DFT results

According to r2SCAN on r2SCAN+rVV10 geometries, a surface Rh atom (bonded to 9 Rh, and to Cl of the adsorbate; level with the adsorbate-free surface's top heavy atom; one of 6 alike) beside reacted SOCl2 (split into OS (on Rh) and 2 × Cl (on Rh)) on clean (111) surface of rhodium (coverage 1.01 per nm²) (remark: other products may be lower) has a ground-state partial charge on Rh from Bader analysis of 0.09 e, a q_Bader(Rh) with the core hole (hole charge included) of -0.04 e and a max–min spread in initial-state Rh 3d5/2 chemical shifts among like atoms of 0.11 eV.